Computed values

DFT-r2SCAN run on Co2Pd3Ni3 (Cm) finished: DOS near EF (about ±0.4 eV) = 1.002 states/eV per atom, spin polarization near the Fermi level = -72.00 %, maximum site-projected spin moment = 2.114 μ_B
DFT-PBEsol run on orthorhombic O2PdRb2(010) (Immm), 9.2 Å thick layer finished: ionisation energy = 2.90 eV